An In atom (bonded to 5 O at 2.02 to 2.63 Å) in amorphous InGaZnO4 (defect-free, quenched sample 7) was studied in LAK on r²SCAN geometries (remark: such values missed their lab check, which had only other elements; a learned potential made the glass; the sign means little, as η is near 1), where its QCC C_Q for In-115 equals -43 MHz.